compound; functional; remark; thermochemical threshold energy at 0 K [eV]
gas-phase dissociative electron attachment e⁻ + LaCl2(NEt2) → LaCl2 + NEt2⁻; PBE0-D3(BJ)//ωB97X-D3(BJ); not checked against measurements; 3.02